Formula; Space group; Case; Functional; Remark; Result
breaking of the Si-Ge bond in a cluster model of SiGe, SiH2F-GeH3, on reaction with OH⁻ in the aqueous phase; -; plus 3 explicit H2O, etchant conc. 1 M, proceeding associatively; r²SCAN-D4/SMD//B3LYP-D4; "this method missed its lab check; rough, as its top isn't a saddle; ωB97M-V's barriers for Ge and SiGe are far above those from measured etch rates"; "Gibbs energy barrier at 25 °C (largest rise from the reactants or any minimum reached first) 33.5 kJ/mol; log10 of the Eyring rate per bond in s⁻¹ (25 °C, 1 mol/L of etchant) 6.9"
β-Si3N4; -; erbium atom occupying a silicon lattice site (Er_Si); DD-RSH-CAM; this method missed its lab check on levels; "zero phonon line (electron capture at charge 0) 5.63 eV; relaxation energy (electron capture at charge 0) 2.41 eV; emission peak if radiative (electron capture at charge 0) 3.22 eV; emission width at 300 K (electron capture at charge 0) 0.99 eV"
4H-SiC; P63mc; interstitial C next to interstitial H, 4H polytype, charge -1, C1 symmetry, local vibrational mode: the 2nd highest of 7 found about its light atoms, a bend or wag of H across its bond to C; r2SCAN; further local modes may be missing; "harmonic wavenumber 1465 cm-1; harmonic wavenumber (¹³C in place of ¹²C at the defect's C) 1463 cm-1; harmonic wavenumber (¹³C in place of ¹²C at a C 1.46 Å from the defect's C) 1462 cm-1"
MoCp(CO)2 adsorbed on Mo(110); -; -; optB88-vdW//rev-vdW-DF2; the same calculation in rev-vdW-DF2 missed its lab check; formation energy (against Mo(s), CH4(g), H2O(g) and H2(g)) 4.79 eV
α-cristobalite SiO2(101) slab bearing 4.9 single silanols (≡Si-OH) per square nanometer of surface; -; "band of the Si-O stretch of OH bonded to Si (mixed with the motion of the slab's own bonds; the higher in wavenumber of 2 such; one mode per cell) at the reacting site after the step O-SiH3* + H2O → O-SiH2(OH)* + H2 (earlier: SiH3(NiPr2) binds at O-H and loses NiPr2 as HNiPr2), cell covering 1.6 square nanometres"; PBEsol; "such values missed their lab check in r2SCAN+rVV10; the product may have lower forms"; harmonic wavenumber 942 cm-1
In2O3 in the amorphous phase; -; "In atom (with a share of the trapped electrons; neighbours O at 2.14, 2.22, 2.23, 2.25 and 2.32 Å; nearest metal In at 2.94 Å; 2.48 Å from the defect) at interstitial H (charge -1; as a hydroxyl; nearest metals In at 2.5 Å, In at 2.5 Å, In at 2.6 Å, In at 2.8 Å and In at 2.8 Å)"; r2SCAN; "a learned potential made the glass; it may ionize in a larger cell; metals trap two of the electrons, and in HSE06 such forms are almost never as stable as charge +1; includes a lasting rearrangement of the glass"; gain of s electrons in the atom's sphere (relative to the same atom without the defect) 0.10
ZnCl2(a) → ZnCl(a) + Cl(a) on the Ir(111) facet; -; -; RPBE//rev-vdW-DF2; this method puts whole depositions too far uphill; reaction energy (each species adsorbed separately) -0.34 eV
NiSi grain boundary (MnP structure type, asymmetric, 64°, planes (-1 -3 5)/(-2 0 1)); -; -; r²SCAN + Landauer transport; this method missed its lab check on pure metals' clean boundaries; "specific resistance 2.32 fΩ m²; mean electron reflection probability (incident from the (-1 -3 5) grain) 55.3 %; mean electron reflection probability (incident from the (-2 0 1) grain) 60.8 %; Landauer conductance per area 0.2506 ×10¹⁵ S/m²"
Ge(100)-(2×1)-H phase with all dimers doubly occupied as H–Ge–Ge–H; -; band of the bend of GeH bonded to three Ge (2 modes per cell) at the reacting site before the step Ge-H* + SiMe3(NMe2) → Ge-SiMe3* + HNMe2, cell covering 1.3 square nanometres; PBEsol; -; harmonic wavenumber (intensity-weighted mean) 527 cm-1
gas-phase dissociative ionization e⁻ + InMe(iPr) → InMe + iPr⁺ + 2 e⁻; -; -; CCSD(T)//ωB97X-D3(BJ); not checked against measurements; thermochemical threshold energy at 0 K 8.12 eV
(110)-oriented Si with an otherwise H-saturated surface; -; reaction GeH3SiH3(g) → GeH3* + SiH3* (dissociative adsorption) at two bonded surface atoms (bare Si and bare Si), calculated in a cell of 1.25 square nanometers; HSE06-D3(BJ)//r²SCAN+rVV10; its k-points omit Γ, so the gap may be too wide; "calculated gap of the thin slab with its surface states (before the step) 1.40 eV; highest occupied level of the slab (before the step, relative to vacuum) -5.35 eV; lowest unoccupied level of the slab (before the step, relative to vacuum) -3.95 eV; calculated gap of the thin slab with its surface states (at the transition state) 2.00 eV; calculated gap of the thin slab with its surface states (with the products adsorbed) 2.48 eV"
gaseous Zn(SMe)2; -; name: bis(methanethiolato)zinc; binary-encounter-Bethe (BEB) theory on Hartree-Fock orbitals with an ωB97M-V threshold; not checked against measurements; "total electron-impact ionization cross section at 70 eV 16.1 Å²; total electron-impact ionization cross section at 100 eV 15.4 Å²; total electron-impact ionization cross section at 200 eV 12.1 Å²; total electron-impact ionization cross section at 500 eV 7.18 Å²; total electron-impact ionization cross section at 1000 eV 4.42 Å²"
gaseous SiH3(OSiMe3)⁺; -; doublet, cation of: (trimethylsiloxy)silane; ωB97X-D3(BJ); -; "Hirshfeld charge on the central Si atom 0.47 e; Hirshfeld charge on each lone H on the central Si -0.06 e; Hirshfeld charge on the trimethylsiloxo ligand 0.69 e; Hirshfeld spin population on the central Si atom 0.01; Hirshfeld spin population on each lone H on the central Si 0; Hirshfeld spin population on the trimethylsiloxo ligand 0.99"
unpassivated clean AlAs(110) surface; -; reaction Sn (adatom) + Al (top layer) → Sn (top layer) + Al (adatom) (an adatom's exchange into the top layer), cell cross-section 1.36 nm² parallel to the surface; r²SCAN+rVV10; a structure isn't fully relaxed; zero-point correction to the activation barrier -0.02 eV
Mo at the Cu(111)/β-Si3N4(0001) coincidence interface; -; 1 solute per 0.50 nm², 9:1 surface unit cell match, twist angle 0°, Si3N4 strain -0.3% and -0.3%; r2SCAN; "not checked against measurements; an idealized interface, with no sites tried inside the Si3N4"; segregation energy from a substitutional site in bulk Cu (negative if bound) (most stable site) -0.63 eV
low-density non-crystalline InGaZnO4 (mass density 4.75 g/cm³); -; In atom (bonded to 5 O at 2.06 to 2.30 Å), pristine, quenched model 6; r2SCAN; "such values missed their lab check, which had only other elements; a learned potential made the glass"; "quadrupole coupling C_Q of ¹¹⁵In -148 MHz; field-gradient asymmetry η 0.08"
formation of [MoO2(O2)(H2O)2] and H2O from [MoO2(OH)2(H2O)] and H2O2 in aqueous solution; -; ligand, in any protonation state: peroxide; r²SCAN-D4/SMD//B3LYP-D4 with no outer waters; not checked against measurements, and ωB97M-V/SMD's mean absolute error on binding constants is 8.1 log units; log10 of the equilibrium constant at 25 °C 2.7
SiHCl3(a) → SiHCl2(a) + Cl(a) on the Rh(111) facet; -; -; optB88-vdW//rev-vdW-DF2; "the same calculation in rev-vdW-DF2 missed its lab check; it probably has a faster way to split"; "activation barrier from the adsorbed reactant 0.38 eV; energy of the transition state relative to the gas-phase reactant -0.26 eV"
the gas-phase ion-pair formation e⁻ + Co(allyl)(CO)2 → Co(allyl)(CO)⁻ + CO⁺ + e⁻; -; -; B2GP-PLYP-D3(BJ)//ωB97X-D3(BJ); "not checked against measurements; the double hybrid and the other functionals disagree; spin-contaminated"; thermochemical threshold energy at 0 K 16.07 eV
bare NiAl(110); -; "surface Al atom (bonded to 6 Ni and 4 Al, and to Cl of the adsorbate; level with the adsorbate-free surface's top heavy atom) beside reacted SiHCl3 (split into Cl2HSi (on Ni) and Cl (on Al and Ni)), coverage 1.08 per nm²"; RPBE ΔSCF on r²SCAN+rVV10 geometries; "its lab check passed, but had no case like this; its calibration, in a metal, may not carry over; other products may be lower"; core-level Al 2p3/2 binding energy (from the Fermi level, calibrated to one measured line) 72.97 eV
isolated neutral P–Br atom pair; -; lowest-lying state found, classical elastic scattering, repulsive part of the interaction, vs. relative kinetic energy; scalar-relativistic CCSD(T); not checked against measurements; "momentum-transfer cross section (at 100 eV) 3.77 Å²; momentum-transfer cross section (at 300 eV) 2.15 Å²; momentum-transfer cross section (at 1000 eV) 1.05 Å²"
Cu; #225; Mg-Cl complex formed by replacing two Cu atoms with one Mg and one Cl, 3.57 Å pair in a 108-site cell, parent sites 3.57 Å apart, 4 host atoms common to both first shells; r2SCAN; this method missed its lab check on indium's pairs in Cu and Ag; binding energy (positive if they attract) -0.044 eV
the 180° domain wall on (21-30) in wurtzite Al0.917Y0.083N; -; an IDB* with a kink every 2½ cells, whose step moves those kinks, one random arrangement of 216 sites; r²SCAN+rVV10; -; "mean bond length of Al (inside a domain) 1.901 Å; mean bond length of Y (inside a domain) 2.185 Å; mean bond length of Al (at the wall) 1.897 Å; mean bond length of Y (at the wall) 2.212 Å"
reaction C2HF(g) + e⁻ → C2F(g) + H⁻(g); -; parent molecule: fluoroacetylene; r²SCAN-D4//ωB97X-D3(BJ); not checked against measurements; thermochemical threshold energy at 0 K 4.82 eV